Computed values

1. hydroxylated α-cristobalite SiO$_{2}$(101) with 4.9 single silanols per nm², reaction O-Co(iPr-amd)* + N2H4 → O-Co(NHNH2)* + HiPr-amd (co-reactant's ligand exchange; following O-H* + Co(iPr-amd)2 → O-Co(iPr-amd)* + HiPr-amd; the grafted Co is bonded to one O and one OH of the surface; iPr-amd = N,N'-diisopropylacetamidinato), A = 1.63 nm² per surface cell: RPBE//r²SCAN+rVV10 (remark: not checked against measurements; the reference surface isn't in its lowest form; the reference surface relaxed to a lower form) precursor-state adsorption energy before reaction (negative = bound) -0.52 eV, E$_{rxn}$ (separated products vs. separated reactants) -0.26 eV, ΔE$_{rxn}$ from the separated reactants to the separated products, at the most favourable site found -0.18 eV, reaction energy to the adsorbed product state, referenced to the separated reactants, before desorption -0.48 eV, desorption energy of the gaseous product 0.22 eV